Simulation summary

Co4ZnGa3 (P4/mmm) | r²SCAN (remark: without LO-TO splitting) | top optical phonon: 278 cm⁻¹
ScHfN2 (R-3m) | PET-OMat-S (machine-learned potential) (remark: without LO-TO splitting) | top optical phonon: 572 cm⁻¹
CsTiSeS2 (P-1) | GGA-PBEsol (remark: without LO-TO splitting) | top optical phonon: 424 cm⁻¹
Hf6In5Sb (Cmmm) | GGA-PBEsol (remark: without LO-TO splitting) | top optical phonon: 175 cm⁻¹
Hf2Co2In (P4/mbm) | PET-OMat-S (machine-learned potential) (remark: without LO-TO splitting) | top optical phonon: 230 cm⁻¹
CoAsO4 (#74) | GGA-PBEsol (remark: without LO-TO splitting) | top optical phonon: 681 cm⁻¹
LaAg2Sn2 (#139) | GGA-PBEsol (remark: without LO-TO splitting) | top optical phonon: 199 cm⁻¹
Sc3HfCu2 (#123) | PET-OMat-S (machine-learned potential) (remark: without LO-TO splitting) | top optical phonon: 209 cm⁻¹
V4N2PAs (#187) | PET-OMat-S (machine-learned potential) (remark: without LO-TO splitting) | top optical phonon: 559 cm⁻¹
ordered SnS1.2Se0.8 (#12) | PET-OMat-S+D3(BJ) (machine-learned potential) (remark: without LO-TO splitting) | top optical phonon: 314 cm⁻¹
LiTlZnSe2 (#12) | GGA-PBEsol (remark: without LO-TO splitting) | top optical phonon: 372 cm⁻¹
YZrN2 (#166) | PET-OMAD-S (machine-learned potential) (remark: without LO-TO splitting) | top optical phonon: 545 cm⁻¹
Ba2SiO2S2 (P21/m) | GGA-PBEsol (remark: without LO-TO splitting) | top optical phonon: 884 cm⁻¹
Ba3Se2Po (#164) | PET-MAD-S 1.6+D3(BJ) (machine-learned potential) (remark: without LO-TO splitting) | top optical phonon: 150 cm⁻¹
Zr3Te (#123) | GGA-PBEsol (remark: without LO-TO splitting) | top optical phonon: 201 cm⁻¹
Ba5AgZn4 (P4/mmm) | GGA-PBEsol (remark: without LO-TO splitting) | top optical phonon: 106 cm⁻¹
FeNiCu2 (#99) | EAM (force field) (remark: without LO-TO splitting) | top optical phonon: 291 cm⁻¹
CaAuCuGe2 (#119) | GGA-PBEsol (remark: without LO-TO splitting) | top optical phonon: 250 cm⁻¹
Hf3MnIr2 (#123) | GGA-PBEsol (remark: without LO-TO splitting) | top optical phonon: 227 cm⁻¹
ordered ZrIn0.5Al0.5 (#47) | SG4 (remark: without LO-TO splitting) | top optical phonon: 269 cm⁻¹
MgLaNiAl (Cmc21) | SevenNet-l3i5 (machine-learned potential) (remark: without LO-TO splitting) | top optical phonon: 254 cm⁻¹
IrCo4Pt (#164) | PET-OMat-S (machine-learned potential) (remark: without LO-TO splitting) | top optical phonon: 276 cm⁻¹
CuZrF6 (#12) | GGA-PBEsol (remark: without LO-TO splitting) | top optical phonon: 651 cm⁻¹
Nb6MoCr (#139) | r²SCAN (remark: without LO-TO splitting) | top optical phonon: 257 cm⁻¹